r2SCAN run on ZnNi3Fe2O8 (zinc nickel iron oxide) (Cm) finished: decomposition energy (negative if stable) = 29 meV/atom, DOS(E_F) = 0.17 per eV per atom
r2SCAN run on Ti5Mn3N (titanium manganese nitride) (P4/mmm) finished: decomposition energy (negative if stable) = 16 meV/atom, DOS(E_F) = 0.72 per eV per atom
r2SCAN+rVV10 run on K6Mg5(CO3)8 (R-3) finished: decomposition energy (negative if stable) = 32 meV/atom, cohesive energy = 5.48 eV/atom
r2SCAN run on Pd2HgIn intermetallic (Fm-3m) finished: decomposition energy (negative if stable) = 41 meV/atom
r2SCAN run on RuRh8 intermetallic (I4/mmm) finished: decomposition energy (negative if stable) = 9 meV/atom, cohesive energy = 5.51 eV/atom, DOS(E_F) = 1.19 per eV per atom
r2SCAN+rVV10 run on MgMn4ZnAs4 (I-42m) finished: decomposition energy (negative if stable) = 36 meV/atom
r2SCAN+rVV10 run on TaVO4 (tantalum vanadium oxide) (Pnc2) finished: decomposition energy (negative if stable) = 12 meV/atom
r2SCAN+U run on KNiO2 (P212121) finished: decomposition energy (negative if stable) = 49 meV/atom
r2SCAN run on Na2CoH5 (sodium cobalt hydride) (P4/mmm) finished: decomposition energy (negative if stable) = 25 meV/atom
r2SCAN run on Ti2O3F (Amm2) finished: decomposition energy (negative if stable) = 26 meV/atom, DOS(E_F) = 0.50 per eV per atom
r2SCAN+U run on Y2MnFeO6 (yttrium manganese iron oxide) (P2_1/c) finished: decomposition energy (negative if stable) = 20 meV/atom
r2SCAN+rVV10 run on Th2HfTe7 (thorium hafnium telluride) (P2_1/m) finished: decomposition energy (negative if stable) = 54 meV/atom
r2SCAN+rVV10 run on Na2TeI6 (P-31m) finished: decomposition energy (negative if stable) = 8 meV/atom
r2SCAN run on SrCa3B16O28 (Pm) finished: decomposition energy (negative if stable) = 5 meV/atom
PBE run on HB3O5 (P2_1) finished: decomposition energy (negative if stable) = 128 meV/atom, cohesive energy = 6.10 eV/atom
r2SCAN run on LiNiPd2 (Cmmm) finished: decomposition energy (negative if stable) = 44 meV/atom